{"compound": "(101̄0) hexagonal Al2 Mn3 Th1 surface", "space_group": "P6/mmm, #191", "method": "r2SCAN meta-GGA", "remark": "on the ThMn side of (10−10), next to Mn and Th", "DFT-r2SCAN reaction barrier for N₂ dissociation from the adsorbed molecular precursor [eV]": 0.68, "DFT-r2SCAN energy of side-by-side N₂ dissociation products [eV]": -4.96}